Computed values

| crystal | symmetry | system | method | remark | result |
|---|---|---|---|---|---|
| InSbSTe2 | R3m | sheet, 1 layer | PBE+D3(BJ) | - | average nearest-neighbor distance ⟨dNN⟩ 2.846 Å; geometric thickness (center to center of the outermost atoms) 6.831 Å; unit-cell edge length a 4.144 Å |
| Mn₂AlSb | - | (100) thin film, about 10 Å thick (on the ordered crystal's own axes), with Pb for the outermost Sb | PBE | - | average nearest-neighbor distance ⟨dNN⟩ 2.583 Å; geometric thickness (center to center of the outermost atoms) 9.394 Å; substituent–host nearest-neighbor distance in the film 2.758 Å |
| Hf₂TiSnS₈ | No. 8 | 2D sheet, 2 layers | PBE+D3(BJ) | - | average nearest-neighbor distance ⟨dNN⟩ 2.491 Å; geometric thickness (center to center of the outermost atoms) 8.803 Å; mean spacing of neighbouring layers 5.762 Å |
| Ru₂PtNi | No. 12 | (010) face, 6.7 Å film | PBE | - | average nearest-neighbor distance ⟨dNN⟩ 2.537 Å; slab thickness between the outermost nuclei 5.299 Å; minimum nearest-neighbour distance 2.509 Å |
| CoNiCu | No. 156 | (112̄0) face, 3.7 Å film | PBEsol | - | average nearest-neighbor distance ⟨dNN⟩ 2.335 Å; slab thickness between the outermost nuclei 2.445 Å; minimum nearest-neighbour distance 2.170 Å |
| Ru₅Ni | No. 31 | (100) face, 6.8 Å film | PBE | - | average nearest-neighbor distance ⟨dNN⟩ 2.525 Å; slab thickness between the outermost nuclei 5.255 Å; minimum nearest-neighbour distance 2.464 Å |
| Mn₂Cu₃ | No. 12 | (100) face, 7.3 Å film | PBEsol | - | average nearest-neighbor distance ⟨dNN⟩ 2.500 Å; slab thickness between the outermost nuclei 6.408 Å; minimum nearest-neighbour distance 2.482 Å |
| RuFe | Pm-3m | (110) surface, 8.4 Å film | PBE | - | average nearest-neighbor distance ⟨dNN⟩ 2.533 Å; slab thickness between the outermost nuclei 6.582 Å; minimum nearest-neighbour distance 2.489 Å |
| FeRh₂Ni | No. 187 | (112̄0) face, 6.5 Å film | PBEsol | doubtful | average nearest-neighbor distance ⟨dNN⟩ 2.397 Å; slab thickness between the outermost nuclei 5.153 Å; minimum nearest-neighbour distance 2.283 Å |
| TlGaSeTe | No. 186 | 2D sheet, 1 layer | PBE+D3(BJ) | - | average nearest-neighbor distance ⟨dNN⟩ 2.656 Å; geometric thickness (center to center of the outermost atoms) 5.305 Å; unit-cell edge length a 4.063 Å |
| indium monophosphide | - | (110) face, 16.9 Å film | PBE | - | average nearest-neighbor distance ⟨dNN⟩ 2.563 Å; slab thickness between the outermost nuclei 15.21 Å; minimum nearest-neighbour distance 2.539 Å |
| TiMo | Cmmm | (100) surface, 7.8 Å film | PBEsol | - | average nearest-neighbor distance ⟨dNN⟩ 2.567 Å; slab thickness between the outermost nuclei 6.147 Å; minimum nearest-neighbour distance 2.518 Å |
| hafnium zirconate | No. 7 | (010) face, 10.1 Å film | PBE | - | average nearest-neighbor distance ⟨dNN⟩ 2.065 Å; slab thickness between the outermost nuclei 9.366 Å; minimum nearest-neighbour distance 1.961 Å |
| WRu3 | P63/mmc | (0001) surface, 8.6 Å film | PBEsol | - | average nearest-neighbor distance ⟨dNN⟩ 2.554 Å; slab thickness between the outermost nuclei 6.388 Å; minimum nearest-neighbour distance 2.535 Å |
| indium gallium zinc oxide | No. 160 | (112̄0) face, 6.6 Å film | PBEsol | - | average nearest-neighbor distance ⟨dNN⟩ 1.938 Å; slab thickness between the outermost nuclei 5.233 Å; minimum nearest-neighbour distance 1.850 Å |
| RuNiSi4 | C2/m | (100) surface, 6.2 Å film | PBEsol | - | average nearest-neighbor distance ⟨dNN⟩ 2.329 Å; slab thickness between the outermost nuclei 4.509 Å; minimum nearest-neighbour distance 2.301 Å |
| HfZrSiGe | No. 31 | (100) face, 5.7 Å film | PBEsol | - | average nearest-neighbor distance ⟨dNN⟩ 2.574 Å; slab thickness between the outermost nuclei 4.102 Å; minimum nearest-neighbour distance 2.470 Å |
| nickel diarsenide | No. 225 | (111) face, 16.7 Å film | PBEsol | - | average nearest-neighbor distance ⟨dNN⟩ 2.485 Å; slab thickness between the outermost nuclei 14.89 Å; minimum nearest-neighbour distance 2.464 Å |
| CuPt-type InGaP₂ | - | (112̄0) face, 4.0 Å film | r2SCAN | - | average nearest-neighbor distance ⟨dNN⟩ 2.341 Å; slab thickness between the outermost nuclei 2.628 Å; minimum nearest-neighbour distance 2.281 Å |
| ZrTiInN | No. 187 | (112̄0) face, 4.8 Å film | PBE | - | average nearest-neighbor distance ⟨dNN⟩ 2.286 Å; slab thickness between the outermost nuclei 3.437 Å; minimum nearest-neighbour distance 1.943 Å |
| Li2VAlO4 | Pmmn | (100) surface, 6.1 Å film | PBEsol | - | average nearest-neighbor distance ⟨dNN⟩ 1.842 Å; slab thickness between the outermost nuclei 4.338 Å; minimum nearest-neighbour distance 1.756 Å |
| Fe₂AlB₂ MAB phase | - | (100) face, 8.7 Å film | PBEsol | - | average nearest-neighbor distance ⟨dNN⟩ 1.972 Å; slab thickness between the outermost nuclei 7.277 Å; minimum nearest-neighbour distance 1.747 Å |
| HfO2 | - | (001) film, about 8 Å thick, with Zr for the outermost Hf | PBE | - | average nearest-neighbor distance ⟨dNN⟩ 2.018 Å; geometric thickness (center to center of the outermost atoms) 6.386 Å; substituent–host nearest-neighbor distance in the film 1.975 Å |
| CdSnPAs | No. 160 | (112̄0) face, 6.4 Å film | PBEsol | - | average nearest-neighbor distance ⟨dNN⟩ 2.509 Å; slab thickness between the outermost nuclei 4.788 Å; minimum nearest-neighbour distance 2.421 Å |